{"formula": "fluorine incorporated in place of oxygen in a low-density amorphous InGaZnO4 network (mass density 5.53 g/cm³)", "case": "fourfold-coordinated O site, originally 1.82 Å from Zn, 1.90 Å from Ga, 2.21 and 2.49 Å from two In, Fermi level at the bottom of the conduction band, ½F2 and ½O2 as references", "xc": "DFT-HSE06", "remark": "a learned potential made the glass; not checked against measurements; one site in one model", "charged-state formation energy (q = +1) [eV]": -0.04}
{"formula": "CCH2CC(O)O on Ir(100)", "xc": "rev-vdW-DF2", "remark": "this method missed its lab check", "formation energy (gas-phase references: CH4, H2O, H2) [eV]": 4.05}
{"formula": "SiH3SiH2 adsorbed on Mo(321) precovered with 5.4 Si per nm²", "case": "1.11 nm² cell", "xc": "rev-vdW-DF2", "remark": "this method missed its lab check on clean surfaces; a bond is so stretched that an adsorbate may be little more than its pieces", "ΔE_form (ref. SiH4(g) and H2(g)) [eV]": -2.92}
{"formula": "interstitial H near the Si3N4/Al0.25Ga0.75N interfaces on both polar faces", "case": "0.1 Å into the amorphous Si3N4 from interface 2, the N face, (000-1), of Al0.25Ga0.75N against Si3N4, bonded to 1 N at charge +1, bonded to 1 Si at charge -1, Fermi level at the VBM of Al0.25Ga0.75N, against H2 molecules", "xc": "DFT-HSE06", "remark": "one site in one model; includes a wider rearrangement of the stack; its depth differs with its charge; not checked against measurements", "ΔHf (q = -1) [eV]": 3.40}
{"formula": "O vacancy close to the Al0.25Ga0.75N(0001)/Al2O3 interface", "case": "0.8 Å into the amorphous Al2O3 from interface 1, the Ga face, (0001), of Al0.25Ga0.75N against Al2O3, at a site bonded to 2 Al + 1 Ga, Fermi level at the VBM of Al0.25Ga0.75N, against O2 molecules", "xc": "DFT-HSE06", "remark": "one site in one model; not checked against measurements", "ΔHf (q = +1) [eV]": 3.17, "ΔHf (q = 0) [eV]": 5.22}
{"formula": "interstitial O near the SiO2/Si(111) interface", "case": "2.8 Å into the Si from interface 1, bonded to 2 Si at charge 0, Fermi level at the VBM of Si, against O2 molecules", "xc": "DFT-r2SCAN", "remark": "one site in one model; not checked against measurements", "ΔHf (q = 0) [eV]": -3.01}
{"formula": "SiH3 adsorbed on Si-terminated tetragonal MoSi2(112) precovered with 4.8 Cl per nm²", "case": "1.24 nm² cell", "xc": "rev-vdW-DF2", "remark": "this method missed its lab check on clean surfaces; the surface itself rearranges; the layer rearranges into a higher form than its reference, and a lower one may exist", "ΔE_form (ref. SiH4(g) and H2(g)) [eV]": -0.29, "shift in adsorption energy vs. the clean surface (positive if weaker) [eV]": 0.50}
{"formula": "Si on C's site near the interface of nitrided SiO2 on the polar faces of 4H-SiC", "case": "5.8 Å into the 4H-SiC from interface 2, the C face, (000-1), of 4H-SiC against nitrided SiO2, at a site bonded to 4 Si, Fermi level at the VBM of 4H-SiC, against Si and graphite", "xc": "HISS", "remark": "one site in one model; not checked against measurements", "ΔHf (q = +2) [eV]": 4.29, "ΔHf (q = +1) [eV]": 4.06, "ΔHf (q = 0) [eV]": 4.53}
{"formula": "CHOH adsorbed on Ru(10-15) precovered with 0.6 cymene per nm²", "case": "1.69 nm² cell, cymene: p-cymene", "xc": "RPBE//rev-vdW-DF2", "remark": "the same calculation in rev-vdW-DF2 missed its lab check on clean surfaces; the search may have missed a lower arrangement of the layer", "formation energy (gas-phase references: CH4, H2O, H2) [eV]": 1.43}
{"formula": "O vacancy close to the GaN(0001)/HfO2 interface", "case": "interface 1, GaN (0001) (Ga face)/amorphous HfO2, d = 3.7 Å into the HfO2, site bonded to 3 Hf atoms, Fermi level at the VBM of GaN, against O2 molecules", "xc": "DFT-r2SCAN", "remark": "one site in one model; includes a wider rearrangement of the stack; not converged with the cell's size; a lower structure may be missing; not checked against measurements", "ΔHf (q = +2) [eV]": -0.08}
{"formula": "rhodium(1,3-cyclohexadiene)(cyclo-C(CHCH3)CHCHCHCH) adsorbate on the Rh(100) surface", "case": "chd: 1,3-cyclohexadiene", "xc": "RPBE//rev-vdW-DF2", "remark": "the same calculation in rev-vdW-DF2 missed its lab check; a bond is so stretched that an adsorbate may be little more than its pieces; an adsorbate's ring lies on the surface, and has nearly left its metal", "formation energy relative to Rh(s), CH4(g) and H2(g) [eV]": 14.20}
{"formula": "N substituting for O near the a-Al2O3/a-InGaZn4O7 interface", "case": "0.0 Å into the amorphous Al2O3 from interface 1, at a site bonded to 2 Al + 2 Zn, Fermi level at the VBM of amorphous InGaZn4O7, against N2 molecules and O2 molecules", "xc": "DFT-r2SCAN", "remark": "one site in one model; not converged with the cell's size; not checked against measurements", "ΔHf (q = +1) [eV]": 4.29}
{"formula": "Hf(NH3)F2(ads) on HfN(100) with Hf/N termination", "xc": "rev-vdW-DF2", "remark": "this method missed its lab check; some starts fell apart, so it may be short-lived", "formation energy ΔEf with respect to solid hafnium and gaseous HF, NH3 and H2 [eV]": -5.29}
{"formula": "AlH(CH3) adsorbed on Al-terminated RuAl(100) precovered with 2.5 acac per nm²", "case": "1.61 nm² cell, acac: acetylacetonate", "xc": "RPBE//rev-vdW-DF2", "remark": "the same calculation in rev-vdW-DF2 missed its lab check on clean surfaces", "formation energy from bulk Al and gaseous CH4 [eV]": 0.15}
{"formula": "SiH2CH3 adsorbed on Si-terminated MnP-type RhSi(011) (axes b < a < c) precovered with 4.4 CH2CHCH2 per nm²", "case": "lateral cell area: 1.58 nm²", "xc": "rev-vdW-DF2", "remark": "this method missed its lab check on clean surfaces", "formation energy (gas-phase references: CH4, SiH4, H2) [eV]": -0.11, "shift in adsorption energy vs. the clean surface (positive if weaker) [eV]": 0.91}
{"formula": "Zn substituting for Hf near the a-HfO2/a-InGaZnO4 interface", "case": "2.6 Å into amorphous HfO2 from interface 2, site bonded to 6 O, EF at the VBM of amorphous InGaZnO4, vs hcp Zn and hcp Hf", "xc": "DFT-r2SCAN", "remark": "one site in one model; not checked against measurements", "ΔHf (q = -1) [eV]": 10.16, "ΔHf (q = -2) [eV]": 10.87}
{"formula": "interstitial O near the interface of amorphous Al2O3 on monolayer MoS2", "case": "2.1 Å into the amorphous Al2O3 from interface 1, bonded to 1 Al + 1 O at charge +2, bonded to 2 Al + 1 H at charge -2, Fermi level at the VBM of monolayer MoS2, against O2 molecules", "xc": "HISS", "remark": "one site in one model; the defect moves or rebonds away from this site; not checked against measurements", "ΔHf (q = -1) [eV]": 3.27, "ΔHf (q = -2) [eV]": 3.87}
{"formula": "H at an interstitial site in amorphous Sn-Zn oxide (Sn:Zn = 2:1 at. ratio)", "case": "mean over 4 sites with 1 Sn + 1 Zn around the site, Fermi level at the conduction band minimum, against ½H2", "xc": "DFT-HSE06", "remark": "a learned potential made the glass; not checked against measurements", "defect formation energy for q = -1, with only the hydride counted at q = -1 [eV]": 1.68}
{"formula": "interstitial H near the Al2O3/Si(001) interface", "case": "0.8 Å into the Si from interface 1, the upper (001) face of Si against Al2O3, bonded to 1 O at charge +1, bonded to 1 Si at charge -1, Fermi level at the VBM of Si, against H2 molecules", "xc": "DFT-HSE06", "remark": "one site in one model; its rebonding leaves an atom further out short of a bond; not checked against measurements", "ΔHf (q = -1) [eV]": 2.26}
{"formula": "CH2CHCH adsorbed on (110)-oriented, Al/Rh-terminated RhAl after prior adsorption of 3.0 I atoms per nm²", "case": "lateral cell area: 1.01 nm²", "xc": "RPBE//rev-vdW-DF2", "remark": "the same calculation in rev-vdW-DF2 missed its lab check on clean surfaces", "ΔE_form (ref. CH4(g) and H2(g)) [eV]": 4.29, "shift in adsorption energy vs. the clean surface (positive if weaker) [eV]": -0.01}
{"formula": "H* on I-precovered (5.1 nm⁻²) Ru/Si-terminated CsCl-type RuSi(110)", "case": "lateral cell area: 0.97 nm²", "xc": "rev-vdW-DF2", "remark": "this method missed its lab check on clean surfaces; the layer rearranges into a higher form than its reference, and a lower one may exist", "ΔE_form, H2(g) reference [eV]": 0.08, "shift in adsorption energy vs. the clean surface (positive if weaker) [eV]": 0.30}
{"formula": "an O vacancy holding one H in amorphous In-Sn oxide (In:Sn = 5:1)", "case": "mean over sites, Fermi level at the conduction band minimum, against ½O2 and ½H2", "xc": "HSE06 (relaxed in HSE06)", "remark": "a learned potential made the glass; not checked against measurements; some of its traps are shallow in r2SCAN, and may ionise in a larger cell; at some sites another trap is over 1 eV lower", "charged-state formation energy (q = -1) [eV]": 5.02}
{"formula": "N substituting for O near the a-Al2O3/a-InGa3Zn2O8 interface", "case": "0.2 Å into the amorphous InGa3Zn2O8 from interface 1, at a site bonded to 1 Al + 1 Ga + 1 Zn, Fermi level at the VBM of amorphous InGa3Zn2O8, against N2 molecules and O2 molecules", "xc": "DFT-r2SCAN", "remark": "one site in one model; a nearby site is lower; a lower state of another sort isn't counted; includes a wider rearrangement of the stack; not converged with the cell's size; an unsure charge correction; its depth differs with its charge; not checked against measurements", "ΔHf (q = +5) [eV]": 0.94}
{"formula": "CH3CH(CH2)CH3 adsorbed on Al-terminated θ-CuAl2(001) precovered with 2.7 (Cp) per nm²", "case": "lateral cell area: 1.83 nm²", "xc": "RPBE//rev-vdW-DF2", "remark": "the same calculation in rev-vdW-DF2 missed its lab check on clean surfaces; the layer rearranges into a higher form than its reference, and a lower one may exist", "ΔE_form (ref. CH4(g) and H2(g)) [eV]": 4.35}
{"formula": "cyclo[CCCHCHCHCH] surface species on platinum (111)", "xc": "rev-vdW-DF2", "remark": "this method missed its lab check", "ΔE_form (ref. CH4(g) and H2(g)) [eV]": 6.17}
{"formula": "SiH3SiH2SiH2 adsorbed on Co/Si-terminated CoSi(100) precovered with 2.6 acac per nm²", "case": "1.56 nm² cell, acac: acetylacetonate", "xc": "optB88-vdW//rev-vdW-DF2", "remark": "the same calculation in rev-vdW-DF2 missed its lab check on clean surfaces", "ΔE_form (ref. SiH4(g) and H2(g)) [eV]": -0.87}
{"formula": "adsorbed H atom on the Si-terminated Mo3Si(110) surface precovered with 6.7 I atoms/nm²", "case": "lateral cell area: 1.35 nm²", "xc": "RPBE//rev-vdW-DF2", "remark": "the same calculation in rev-vdW-DF2 missed its lab check on clean surfaces", "ΔE_form, H2(g) reference [eV]": 0.11, "shift in adsorption energy vs. the clean surface (positive if weaker) [eV]": 0.04}
{"formula": "F on O's site in amorphous In-Ga oxide (In:Ga = 1:1)", "case": "at an O site originally bonded to Ga at 1.90 Å, Ga at 1.92 Å, In at 2.24 Å, Fermi level at the conduction band minimum, against ½F2 and ½O2", "xc": "DD-PBE0", "remark": "a learned potential made the glass; not checked against measurements; one site in one model; may include the glass's own relaxation", "charged-state formation energy (q = +1) [eV]": -0.56}
{"formula": "silicon monovacancy near the interface of Si3N4 with the (111) face of silicon", "case": "interface 1, 1.7 Å deep in Si, site with Si coordination number 4, μe at the VBM of Si, Si as the atomic reservoir", "xc": "HISS", "remark": "one site in one model; the defect moves or rebonds away from this site; not checked against measurements", "ΔHf (q = +2) [eV]": 2.63, "ΔHf (q = +1) [eV]": 2.86, "ΔHf (q = 0) [eV]": 2.35}
{"formula": "Ni(CH2CHCH2)Cp adsorbed on Al/Ni-terminated NiAl(110) precovered with 5.3 CH3 per nm²", "case": "lateral cell area: 0.94 nm²", "xc": "rev-vdW-DF2", "remark": "this method missed its lab check on clean surfaces", "formation energy against Ni(CH2CHCH2)Cp(g) [eV]": -0.66, "shift in adsorption energy vs. the clean surface (positive if weaker) [eV]": -0.06}
{"formula": "O vacancy near the a-Al2O3/ZnO(11-20) interface", "case": "1.3 Å into the amorphous Al2O3 from interface 2, at a site bonded to 2 Al + 1 Zn, Fermi level at the VBM of ZnO, against O2 molecules", "xc": "HISS", "remark": "one site in one model; a lower structure may be missing; not checked against measurements", "ΔHf (q = +2) [eV]": -2.49}
{"formula": "an O vacancy near the interface of GeO2 on Ge(001)", "case": "1.9 Å into the amorphous GeO2 from interface 1, at a site bonded to 2 Ge, Fermi level at the VBM of Ge, against O2 molecules", "xc": "HISS", "remark": "one site in one model; not checked against measurements", "ΔHf (q = 0) [eV]": 3.03}